DFT results

1. ZrMnCoSn in F-43m, #216: BEEF-vdW elastic modulus C44 89.29 GPa, isotropic Poisson ratio (VRH) 0.264, longitudinal sound velocity vl (polycrystalline) 5.689 km/s, S-wave velocity of the polycrystalline material 3.222 km/s, Debye temperature (elastic) 427.5 K
2. La3TiAl2O9 in P-3m1, #164: PBEsol net magnetic moment μ 0.1 Bohr magnetons per atom
3. C16H11IO in P1, #1, external pressure of 1 GPa: rVV10 (remark: doubtful) electron effective mass m* 3.22 m₀
4. TaTiMoPd in P4mm, #99: RPA@r2SCAN enthalpy of formation -0.3 eV atom⁻¹
5. Mn6FeGaO2 in Fm-3m: r2SCAN net magnetic moment μ 2.4 Bohr magnetons per atom
6. Ag2SrO2 in P-3m1: PBEsol density 7.215 g cm⁻³, average nearest-neighbor distance 2.398 angstrom, a 3.602 angstrom, cell parameter along the c axis 6.869 angstrom, mean distance between the silver site and the 7 closest atoms 2.629 angstrom
7. PtNO2F6 in Cmmm, #65, ε_[010] = +0.8%, uniaxial: rev-vdW-DF2 average DOS within approximately ±0.2 eV of the Fermi level 0.709 states/eV per atom, DOS spin polarization near EF -71.43 %, highest spin moment of any atom 0.455 μB, strain energy -0.022 meV per atom, uniaxial stress (+ tensile, − compressive) 0.280 GPa
8. C2H6Zn in P2_1/c, #14: PBEsol+D3(BJ) calculated minimum direct band gap 4.335 eV
9. ordered Hf0.5Zr0.5S0.25Se1.75 in P3m1, #156, using the Hf2Ti2SSe7 cell parameters: rev-vdW-DF2 average DOS within approximately ±0.4 eV of the Fermi level 0.149 states/eV per atom
10. Hf5Fe4Ga in P4/mmm: MACE-MPA-0 (machine-learned potential) Hill shear modulus 58.58 GPa, VRH Young's modulus 152.8 GPa, elastic modulus C11 229.3 GPa, elastic modulus C12 61.17 GPa, elastic modulus C13 102.6 GPa, elastic modulus C33 177.8 GPa
11. HfS3 in P2_1/m, #11, uniaxial strain ∥ [100]: +3%, transverse dimensions constant: rev-vdW-DF2 (remark: doubtful) hole eff. mass (directional harmonic avg.) 0.765 m₀
12. Ca4BiTe2Br in Cmme, #67: r2SCANh (remark: doubtful: it includes the strain energy of another functional's geometry) ΔE relative to the I4/mmm configuration 18.17 meV per atom
13. AuIF6 in Immm, #71: vdW-DF3-opt2 (remark: doubtful) hole eff. mass (directional harmonic avg.) 0.514 m₀
14. Na9AsTe3 in Pm-3m: r2SCAN volume per atom 29 Å³/atom
15. Co4Ni4N in I4/mmm, +3.6% uniaxial strain along [001], other dimensions held: r2SCAN net magnetic moment μ 1.1 Bohr magnetons per atom
16. MgSnBi2 in P4/mmm, on the lattice of CdSnBi2: r2SCAN average nearest-neighbor distance 3.273 angstrom, mean distance between the magnesium site and the 10 closest atoms 3.326 angstrom
17. MnTe2 in Cmce, #64, -1.6% (001) biaxial strain: HSE06 net magnetic moment μ 1.0 Bohr magnetons per atom
18. Hf3PtS6Se2 in C2/m, #12: r2SCAN+rVV10 a 24.13 angstrom, unit-cell parameter b 3.638 angstrom, cell parameter along the c axis 6.206 angstrom, density 6.797 g cm⁻³, average nearest-neighbor distance 2.503 angstrom, conventional unit cell angle β 104.2 degrees
19. LaVO4 in I4_1/a, #88: r2SCAN enthalpy of formation -3.3 eV atom⁻¹
20. Ti4CoIr8Al3 in P4/mmm, at 8 GPa: MACE-MPA-0 (machine-learned potential) volume per atom 14 Å³/atom
21. HfW2Si2C5 in R3m, #160: r2SCAN density 8.829 g cm⁻³, average nearest-neighbor distance 1.961 angstrom, a 3.200 angstrom, cell parameter along the c axis 42.14 angstrom, mean distance between the tungsten site and the 4 closest atoms 2.052 angstrom
22. Ti4RuAu in P4/mmm, #123, ε_[001] = +3.6%, uniaxial: SCAN average DOS within approximately ±0.2 eV of the Fermi level 0.531 states/eV per atom, uniaxial stress (+ tensile, − compressive) 4.267 GPa
23. Rb2TeCl4Br2 in I4/mmm: vdW-DF3-opt1 hole eff. mass (directional harmonic avg.) 1.200 m₀
24. Mg2Y3Sn in P-3m1, #164, +2.4% (0001) biaxial strain: AM05 average DOS within approximately ±0.2 eV of the Fermi level 0.759 states/eV per atom
25. ScCuO3 in Pbcm, #57, using the YCuO3 cell parameters: r2SCAN median photon energy hν for optical transitions 2.893 eV
26. Zr2PbB in R-3m, on the lattice of Zr2GaB: HISS average DOS within approximately ±0.2 eV of the Fermi level 0.244 states/eV per atom
27. FeCo2Pb in Fm-3m, #225: HSE06 volume per atom 14 Å³/atom
28. BaTa2S6 in C2/m, +1% biaxial strain in the (100) plane: r2SCAN hole eff. mass (directional harmonic avg.) 0.610 m₀, strain energy 1.250 meV per atom, mean in-plane normal stress in the tension-positive convention 0.789 GPa
29. Co3RuAg6Cu6 in Pm, #6: PBEsol distance from silver to the closest atom in its first coordination shell 2.657 angstrom, longest Ag–neighbour distance in the first coordination sphere 2.819 angstrom
30. NaCuZrO3 in Cmcm, #63: PBEsol hole eff. mass (directional harmonic avg.) 1.894 m₀
31. SnPb3 in Pmmn, on the lattice of GePb3: OFR2 average DOS within approximately ±0.2 eV of the Fermi level 0.194 states/eV per atom
32. ordered Cd0.5Hg0.5Se0.25Te0.75 in Fmm2, #42: PET-OMAD-S (machine-learned potential) volume per atom 33 Å³/atom